Calculated properties

formula  space group  case  method  remark  result
clean (110) facet of W  -  MoOF4 adsorbed on a full inhibitor layer of butanethiol (bound by BuSH → C4H9* + S* + ½ H2; 2.7 per nm²), less one molecule per cell,, 1.48 nm² supercell  r2SCAN+rVV10  -  closest approach of the molecule's O to any surface W atom 2.06 Å; closest approach of the molecule's F to any surface W atom 2.02 Å; closest approach of the molecule's Mo to any surface W atom 2.72 Å; precursor Mo height above the top non-hydrogen atom of the undisturbed layer -2.2 Å; adsorbate net charge from Bader analysis -2.23 e
gaseous AlCl(OH)2⁻  -  doublet, anion of: chlorodihydroxoaluminium  ωB97X-D3(BJ)  -  q_Hirshfeld(Al) 0.14 e; q_Hirshfeld(Cl) -0.41 e; Hirshfeld charge per hydroxo ligand -0.37 e; Hirshfeld spin density on Al 0.80; Hirshfeld spin density on Cl 0.08; spin population of each hydroxido ligand (Hirshfeld) 0.06
an O vacancy near the interface of HfO2 on Ge(001)  -  5.8 Å into the amorphous HfO2 from interface 2, the lower (001) face of Ge against HfO2, at a site bonded to 4 Hf  r2SCAN  one site in one model; shallow levels aren't counted; includes a wider rearrangement of the stack; a lower structure may be missing  q for all EF within the Ge band gap 2 e
rutile MgF2  P42/mnm, tetragonal  N-for-F substitution (N_F)  DD-RSH-CAM  a further charge may be stable  highest stable defect charge state 3 e; lowest stable net charge -2 e
gaseous FeF2(CO)2⁺  -  sextet, cation of: dicarbonyldifluoroiron  ωB97X-D3(BJ)  a ground state's spin is unsure  q_Hirshfeld(Fe) 0.75 e; per-atom F Hirshfeld charge -0.19 e; q_Hirshfeld per CO ligand 0.31 e; Hirshfeld spin density on Fe 4.15; Hirshfeld spin population per F atom 0.34; sum of the C and O Hirshfeld spin populations in each carbonyl ligand 0.08
low-density amorphous structure of InGaZnO4 at 4.75 grams per cubic centimetre  -  O atom (bonded to 1 In and 3 Zn; 3.36 Å from the defect) at an O vacancy (charge 0; the missing O was bonded to 2 In, 1 Ga and 1 Zn; nearest metals Zn at 1.8 Å, Ga at 1.9 Å, In at 2.6 Å, In at 2.6 Å and Ga at 3.3 Å)  LAK on r2SCAN geometries  such values missed their lab check; a learned potential made the glass  C_Q(¹⁷O) -2.00 MHz
the reaction AlH2(acac)* → AlH2* + acac* on Mo(110)  -  acac: acetylacetonate  rev-vdW-DF2  DFT didn't follow the whole path  transition-state Al–O bond length for the bond being broken 2.98 Å; ν‡ (magnitude of the imaginary frequency, fixed slab) 69 1/cm; net adsorbate charge at the transition state from Bader analysis -1.50 e; E_ZPE(TS) − E_ZPE(IS) -0.02 eV
biaxially strained (+1.5%) clean Ge(001)-(2×1)  -  reaction BH3(g) → BH2* + H* (dissociative adsorption) at the two atoms of one dimer (bare Ge and bare Ge), 2.64 nm² surface cell  RPBE//r2SCAN+rVV10  r2SCAN+rVV10 missed its lab check on barriers; other bonds change too  activation energy of the reverse reaction 0.19 eV